Calculated properties

Within r2SCAN+rVV10, Ag(001) in contact with YPO4(100) is found to have a separation between the metal and substrate slabs of 2.18 Å.
Within r2SCAN, Hf3Sr/a-ZrO2 (remark: a learned potential made the glass) is found to have a Φ_m,vac (separated metal slab) of 2.79 eV and an unrelaxed work of adhesion of 3.22 J/m².
Within r2SCAN+rVV10, NbRu(101) (P4/mmm) on top of CeO2(110) (Fm-3m) (remark: this method failed a lab check: work of separation) is found to have an ideal work of separation (W_sep) of 2.55 J/m².
Al(100) (Fm-3m) on top of Ta3B2(100) (P4/mbm) was studied in r2SCAN+rVV10, where its ideal work of separation (W_sep) equals 4.18 J/m², its shortest nearest-neighbor distance across the interface equals 2.19 Å and its junction contact potential equals 0.784 eV.
ML WSi2N4 in contact with TiN(110) was studied in r2SCAN+rVV10 with HSE06 band edges (remark: this method failed a lab check: a barrier's change between two contacts, against spectra), where its E_c − E_F at the interface equals 0.0641 eV and its E_F − E_v at the interface equals 2.63 eV.
Within HSE06 + spin-orbit coupling, the junction between AlAs and AlAsSb (75% Sb) (substrate: AlAs0.625Sb0.375(001)) is found to have a band offset CBM(second layer) − CBM(first layer) of 0.246 eV, a band offset VBM(first layer) − VBM(second layer) of -0.726 eV, a computed E_g(first layer) of 1.69 eV and a computed E_g(second layer) of 1.21 eV.
Within r2SCAN+rVV10, R3m BaTiO3(11-20) on P42/mnm Bi2MgO6(110) is found to have an ideal work of separation (W_sep) of 1.52 J/m², a shortest nearest-neighbor distance across the interface of 2.10 Å and an interface dipole Δ of -1.47 eV.
a MgO(100) (Fm-3m)/CaO2(001) (I4/mmm) junction was studied in r2SCAN+rVV10 with HSE06 band edges, where its band offset VBM(film) − VBM(substrate) equals 0.0812 eV and its band offset CBM(film) − CBM(substrate) equals 1.66 eV.